compound  symmetry  system  method  remark  result
amorphous In-Ga-Zn oxide (In:Ga:Zn = 2:1:2)  -  O atom (bonded to 3 In and 1 Ga; 2.98 Å from the defect) at an O vacancy holding one H (charge -1; as H on metal; the missing O was bonded to 3 In and 1 Zn; nearest metals In at 1.8 Å, In at 2.2 Å, Zn at 2.2 Å, In at 2.3 Å and Zn at 3.7 Å)  HSE06 on r2SCAN geometries  such values missed their lab check; a learned potential made the glass; it may ionize in a larger cell; metals trap two of the electrons, and in HSE06 such forms are almost never as stable as charge +1  ¹⁷O quadrupolar coupling constant C_Q -4.36 MHz
hydroxylated m-HfO₂(1̄11) (2.3 terminal OH nm⁻², 2.3 bridging OH nm⁻²)  -  reaction O-H* + O-GaMe2* → (O)2GaMe* + CH4 (later ligand exchange; following O-H* + GaMe3 → O-GaMe2* + CH4; the grafted Ga is bonded to one O and one OH of the surface), 1.31 nm² supercell  RPBE//r2SCAN+rVV10  r2SCAN+rVV10 missed its lab check on barriers  reaction barrier 1.54 eV; reverse activation barrier Ea,r with respect to the adsorbed products 1.40 eV
amorphous indium gallium zinc oxide with an atomic ratio of In:Ga:Zn = 2:1:3  -  Zn atom (bonded to 4 O; 2.77 Å from the defect) at interstitial H (charge -1; as H on metal; nearest metals Zn at 1.7 Å, Zn at 1.9 Å, Zn at 2.5 Å, Zn at 2.8 Å and Zn at 3.1 Å)  HSE06 on r2SCAN geometries  such values missed their lab check; a learned potential made the glass; usually not the lowest form at this charge; includes a lasting rearrangement of the glass  ⁶⁷Zn quadrupolar coupling constant C_Q -22.4 MHz
hexagonal La₂O₃  P3̄m1, trigonal  Ti-on-La substitution (Ti_La), charge +2, spin 1/2, about Cs symmetry, nucleus: O with 1 Ti at 1.83 Å and 3 La at 2.57 to 2.79 Å, 2.97 Å from the atom with the most spin, mean of 2 alike  r2SCAN on HSE06 geometries  -  e²qQ/h for ¹⁷O -1.11 MHz; Voronoi spin population of the atom 0.039 electrons
NiSi  Pnma, orthorhombic  freestanding 0.84-nm-thick (001)-oriented thin film, atomic layers: 12, termination: Si on Ni (both surfaces), as-cut outer layer spacing: 0.59 Å  r2SCAN meta-GGA  magnetic here, unlike the bulk, perhaps spuriously  relaxed interlayer distance between layers 1 and 2 from the top 0.473 angstrom
AlH(CH₃)₂* dissociation to Al(CH₃)₂* + H* on the (110) face of Al-terminated Al₃Ti carrying 3.6 N(CH₃)₂ per nm²  -  surface cell area 1.4 nm²  optB88-vdW//rev-vdW-DF2  the same calculation in rev-vdW-DF2 missed its lab check on clean surfaces' barriers; the layer rearranges into a higher form than its reference, and a lower one may exist; any barrier to entering the layer is left out; only an estimate, as no saddle converged  transition-state level on the energy profile, with the gas-phase reactant as zero -1.18 eV
amorphous In-Zn-O with In:Zn = 2:1  -  O atom (bonded to 2 In and 1 Zn; 3.56 Å from the defect) at an O vacancy with one H 4.4 Å away (charge -1; as H on metal; the missing O was bonded to 2 In and 2 Zn; the metals nearest to the vacant site are In at 1.8 Å, In at 2.0 Å, Zn at 2.2 Å, Zn at 3.2 Å and In at 3.5 Å)  HSE06 on r2SCAN geometries  such values missed their lab check; a learned potential made the glass; the structure isn't a minimum in HSE06; it may ionize in a larger cell; metals trap two of the electrons, and in HSE06 such forms are almost never as stable as charge +1  ¹⁷O quadrupolar coupling constant C_Q 5.21 MHz
amorphous In-Ga-O with In:Ga = 1:5  -  mean spectrum of 8 random O atoms, quenched sample no. 1, free of defects, convolved with a 1 eV broadening function, energies calibrated on the observed peak of ZnO  r2SCAN with a full core hole  not checked against measurements; a learned potential made the glass  O K-edge absorption intensity at the top of peak 1 of 2 (as a cross section) 1.14 Mb; cross section at the 2nd of 2 maxima in the O K-edge NEXAFS 0.73 Mb
4H-CSi  -  Mg–Mg defect pair (Mg_Si–Mg_Si), hexagonal and quasi-cubic Si sites, net spin 3 μB at charge -1 and 2 μB at charge -2, metastable configuration at charge -2  HISS  the spin is unsure; the pair isn't bound at some charges; such values missed their lab check  vertical transition energy for radiative electron capture, initial charge state -1 1.80 eV; vertical defect-to-conduction-band transition energy, initial charge -2 2.78 eV; classical (Franck-Condon) emission energy for radiative hole capture at charge -2 0.90 eV; E_abs for hole photoemission to the valence band from q = -1 (vertical) 1.89 eV
decomposition of SiH₂Cl₂* to SiHCl₂* + H* over silicon-terminated tetragonal WSi₂(112) with preadsorbed oxygen (14.5 atoms/nm²)  -  surface cell area 1.24 nm²  rev-vdW-DF2  this method missed its lab check on clean surfaces' barriers; the surface itself rearranges; the layer rearranges into a higher form than its reference, and a lower one may exist; an adsorbed state may be short-lived; the layer rearranges into a lower form than its reference; the layer has a lower arrangement that the search missed; the barrier may be too high, as the path starts above the reactants' lowest state; may include a further rebuilding of the surface  ETS − E(separately adsorbed products) 2.10 eV
amorphous Ga-Zn-O with Ga:Zn = 1:1  -  O atom (neighbours Ga at 1.85 Å (which has 4 O), Ga at 1.96 Å (5 O), Zn at 2.03 Å (4 O)), quenched sample no. 4, free of defects, convolved with a 1 eV broadening function, energies calibrated on the observed peak of ZnO  r2SCAN with a full core hole  not checked against measurements; a learned potential made the glass  O K-edge absorption intensity at the top of peak 1 of 2 (as a cross section) 1.18 Mb; cross section at the 2nd of 2 maxima in the O K-edge NEXAFS 0.33 Mb
cubic AlP  -  Re-on-Al substitution (Re_Al), atoms exchanged with reservoirs of the pure elements  rev-vdW-DF2 with HSE06 band edges  not checked against measurements  ΔHf (EF = E_VBM + Eg/2) 3.52 eV; most stable charge state with the Fermi level at midgap 0.00 e
O dangling bond (backed by one Si) with added OH near the interface of SiO2 on the polar faces of 4H-SiC  -  depth 3.3 Å from interface 1 into amorphous SiO₂, 4H-SiC Si face (0001)  r2SCAN meta-GGA  one site in one model; the site was built around H, so may be tight; a lower structure may be missing; not checked against measurements  energy released on binding a free OH radical (positive if bound), charge 0 throughout 2.17 eV; binding energy (positive if bound) relative to a free OH radical (Fermi level at the VBM of 4H-SiC) 2.17 eV; binding energy (positive if bound) relative to a free OH radical (Fermi level at mid-gap of 4H-SiC) 1.46 eV; binding energy (positive if bound) relative to a free OH radical (Fermi level at the CBM of 4H-SiC) 0.16 eV
non-polar orthorhombic (Pbcn) HfO2 with Al on 6.25% of the cation sites and Ta on 6.25% of the cation sites  -  clamped to the polar phase's (001) plane at -2% biaxial strain, in its own lowest orientation, one quasi-random Hf28Al2Ta2O64 cell  r2SCAN+rVV10  not checked against measurements  energy above the polar Pca2_1 film -10.5 meV per formula unit
protonolysis reaction SiH₂I₂(g) + CH₃SH(g) → SiHI₂SCH₃(g) + H₂(g)  -  -  PW6B95-D3(BJ)//ωB97X-D3(BJ)  -  ΔH_rxn at 298 K -58.9 kJ/mol
protonolysis reaction IrHF₅(g) + H₂(g) → IrH₂F₄(g) + HF(g)  -  -  CCSD(T)//ωB97X-D3(BJ)  the same calculation in ωB97M-V missed its lab check on transition metals' reaction enthalpies; a species has a lower, rearranged form; strong spin-orbit coupling is left out  ΔH_rxn at 298 K -175.3 kJ/mol
hydroxylated (111) surface of MgO with a bridging OH coverage of 13.1 nm⁻²  -  Cl atom (in Cl3Ti; bonded to Ti; accepting an H bond from O; Cl-Ti 2.29 Å; one of 2 alike) of the adsorbed product of the step O-H* + TiCl4 → O-TiCl3* + HCl, adsorbed at a surface density of 1.09 × 10¹⁴ per cm²  HSE06 ΔSCF on r2SCAN+rVV10 geometries  not checked against measurements; the product may have lower forms  Cl 2p3/2 binding energy shift relative to Cl bonded to Ti in gas-phase TiCl₄ -5.01 eV
SiO₂ on Si₀.₇₅Ge₀.₂₅(001) with the in-plane lattice parameter of the Si₀.₇₅Ge₀.₂₅ fixed to that of Si  -  Si dangling bond (backed by two Si and one Ge, a centre of the Pb family) with added S near the interface, at a depth of 0.9 Å in the Si₀.₇₅Ge₀.₂₅ from interface 1  HSE06 hybrid DFT  one site in one model; the site was built around H, so may be tight; a lower structure may be missing; the passivant also bonds to other atoms; the defect moves or rebonds away from this site; not checked against measurements  binding energy of S relative to a free S atom (positive if bound), charge state +1 before and after binding 3.61 eV; Eb vs. free S atom (EF = EV of Si₀.₇₅Ge₀.₂₅, positive when bound) 3.40 eV
P63mc 4H-SiC with 1.56% substitution of Si by Mg (7.6×10²⁰ cm⁻³)  -  periodic array of neutral dopants, site beside 4 C (quasi-cubic), at the undoped r2SCAN lattice, a competing form, moved to the site beside 4 C (hexagonal), site symmetry 3m  r2SCAN meta-GGA  not checked against measurements  energy relative to the preferred configuration with 3m site symmetry 0.05 eV; average Mg nearest-neighbor distance 2.098 angstrom; shortest bond length around Mg 2.094 angstrom; d_max(Mg–NN) 2.109 angstrom; displacement of the Mg atom from its ideal lattice site 0.00 angstrom; net magnetisation per impurity atom 2 μ_B
Si-Si bond cleavage in Si(SiH₃)(OH)₂-SiH₃ (a cluster model of silicon) by OH⁻ in aqueous solution  -  6 additional explicit water molecules, 1 M etchant, associative mechanism  PBE0-D3(BJ)/SMD//B3LYP-D4  this method missed its lab check  Gibbs free energy of the reactant complex relative to the separated reactants at 25 °C -28.8 kJ/mol; ΔG(separated reactants → TS1) for Si-O formation with 2 H transfers at 25 °C 30.9 kJ/mol; relative Gibbs energy of intermediate 1 (adduct, 25 °C, separated reactants = 0) 8.9 kJ/mol; Gibbs free energy ΔG at 25 °C of the second transition state, in which the Si–Si bond breaks, referenced to infinitely separated reactants 13.2 kJ/mol; ΔG of the second intermediate vs. separated reactants (bond broken, new group bound to the center, 25 °C) -16.5 kJ/mol; ΔG‡ for H transfer via TS3 measured from the separated reactants at 25 °C -15.7 kJ/mol
Ni₃Si  Pm3̄m, cubic  Sn interstitial (Snᵢ)  optB86b-vdW on r2SCAN geometries  not checked against measurements; a lower, disordered structure isn't counted; it pushes an atom of Ni off its site  solution energy of Sn relative to bulk Sn 4.77 eV
amorphous In-Ga-O with In:Ga = 1:2  -  O atom (bonded to 2 In and 1 Ga; to 3 In and 1 Ga without the defect; 3.73 Å from the defect) at interstitial H (charge -1; as a hydroxyl; nearest metals Ga at 2.3 Å, In at 2.5 Å, In at 2.5 Å, In at 2.8 Å and Ga at 3.1 Å)  LAK on r2SCAN geometries  such values missed their lab check; a learned potential made the glass; metals trap two of the electrons, and in HSE06 such forms are almost never as stable as charge +1; includes a lasting rearrangement of the glass  ¹⁷O quadrupolar coupling constant C_Q 4.06 MHz
bare (010) β-Ga₂O₃  -  Al atom (in C2H6Al; bonded to 2 C, and to 2 O of the surface) of reacted AlMe3 (split into C2H6Al (on Ga and O) and CH3 (on Ga)), adsorbed at a surface density of 0.73 × 10¹⁴ per cm²  HSE06 ΔSCF on r2SCAN+rVV10 geometries  its lab check passed, but had no case like this; the surface is metastable, as it has a lower form; its calibration, in a metal, may not carry over; other products may be lower  Al 2p3/2 binding energy (referenced to the vacuum level of the adsorbate-free surface, calibrated to one measured line) 80.08 eV
dissociation of adsorbed RuF₂ into adsorbed RuF and F on the Al/Ru-terminated RuAl(110) surface  -  -  rev-vdW-DF2  this method missed its lab check  forward barrier Ea,fwd, referenced to the adsorbed reactant 0.64 eV